DFT results

Compound; System; Method; Result
N2H4 on an otherwise clean Ru(0001) surface; adsorbed without dissociation, 0.99/nm²; r2SCAN+rVV10; "total Bader charge summed over the adsorbate atoms, net of nuclear charge 0.18 e; adsorbate-induced work function change -1.40 eV"
adsorbed SiCl on Mo(111); -; rev-vdW-DF2; "q_Bader(ads) -0.56 e; adsorption-induced work function change at a coverage of one adsorbate per 1.2 nm² 0.44 eV; maximum harmonic vibrational wavenumber of the adsorbate 455 1/cm"